DFT-PBEsol gives ordered Cd0.75Mg0.125Zn0.125S0.75Se0.25 (Fmm2) a volume of 24.4 Å³ per atom.
SevenNet-0 (machine-learned potential) gives Mg3LiAg2 (P4/mmm) a volume of 19.2 Å³ per atom.